formula & symmetry & system & experiment & functional & remark & result \\
\hline
Al$_2$YScO$_6$ & Imm2 & - & - & AM05 & - & directionally averaged hole effective mass (harmonic mean) 1.157 mₑ \\
CsF & - & sheet & - & LDA & - & directionally averaged hole effective mass (harmonic mean) 1.143 mₑ \\
TiSn3O6 & P4/mmm & - & - & PBEsol & - & directionally averaged hole effective mass (harmonic mean) 0.374 mₑ \\
cubic gallium mononitride & - & - & GaN (P63mc): hole mass 0.6 m_e (300 K) & PBE+SOC & - & directionally averaged hole effective mass (harmonic mean) 0.365 mₑ \\
hafnium(IV) oxide & Pca2$_1$ & biaxial ε$_∥$ = +1%, (001) plane & - & PBE & - & directionally averaged hole effective mass (harmonic mean) 1.905 mₑ; strain energy 2.706 meV per atom; average in-plane normal stress (+ tensile, − compressive) 4.053 GPa \\
SnBaP$_2$O$_8$ & C2/m & uniaxially strained by -1.5% along [010] & - & PBE & doubtful & directionally averaged hole effective mass (harmonic mean) 2.293 mₑ \\
potassium germanium triiodide & R3m & - & - & LDA & doubtful: the gap is so narrow that the bands may be inverted & directionally averaged hole effective mass (harmonic mean) 0.035 mₑ \\
thortveitite-type indium digermanate & C2/m & - & - & PBE & - & directionally averaged hole effective mass (harmonic mean) 1.206 mₑ \\
Sn$_3$S$_5$Se & P3m1 & uniaxially strained by -1% along [11$\bar{2}$0] & - & PBE+D3 & - & directionally averaged hole effective mass (harmonic mean) 0.557 mₑ \\
CdTeMoO$_6$ & P$\bar{4}$2$_1$m & +2.4% biaxial strain parallel to (001), zero out-of-plane strain & - & rev-vdW-DF2 & - & directionally averaged hole effective mass (harmonic mean) 1.832 mₑ; strain energy 8.263 meV per atom; average in-plane normal stress (+ tensile, − compressive) 4.045 GPa \\
AlBN$_2$ & R3m & uniaxially strained by +0.5% along [0001] & - & LDA & doubtful & directionally averaged hole effective mass (harmonic mean) 0.722 mₑ \\
chalcopyrite copper aluminium disulphide & I$\bar{4}$2d & at the lattice parameters of CuGaS$_2$ & unstrained CuAlS2 (I-42d): hole mass 1.1 m_e (single crystal, heavy holes, topmost valence band V1, from exciton translation mass 1.0-1.3, exciton reflectivity analysis) & PBEsol & - & directionally averaged hole effective mass (harmonic mean) 0.633 mₑ \\
Zr$_2$PbSnO$_6$ & Pmm2 & - & - & PBE & - & directionally averaged hole effective mass (harmonic mean) 0.584 mₑ \\
ordered Hf$_{0.75}$Zr$_{0.25}$O$_2$ & P$\bar{4}$2m & -2.25% biaxial strain parallel to (001), zero out-of-plane strain & - & r²SCAN & - & directionally averaged hole effective mass (harmonic mean) 1.190 mₑ; average in-plane normal stress (+ tensile, − compressive) -15.65 GPa \\
ZrAl$_2$BaO$_6$ & P4/mmm & - & - & PBEsol & - & directionally averaged hole effective mass (harmonic mean) 1.958 mₑ \\
wurtzite zinc monoselenide & - & +3% biaxial strain parallel to (0001), zero out-of-plane strain & unstrained ZnSe (F-43m): hole mass 0.6 m_e (density-of-states) & GLLB-SC & - & directionally averaged hole effective mass (harmonic mean) 0.272 mₑ \\